Calculations on MnBe2 (space group P63/mmc) with r2SCAN (remark: metallic, and in good metals electrons carry most of the heat) yield a ratio of bulk modulus to shear modulus of 0.67, a longitudinal elastic wave velocity (vl) of 8.45 km s⁻¹, a transverse wave speed cT of 5.96 km s⁻¹, an average elastic wave velocity vm of 6.47 km s⁻¹, a Debye temperature θD of 914 K and a κL,min of 2.6 W m⁻¹ K⁻¹.